{"compound": "TiMnRhSi", "space_group": "F-43m", "method": "r²SCAN", "directional harmonic mean hole mass ⟨1/m_h*⟩⁻¹ [mₑ]": 0.399}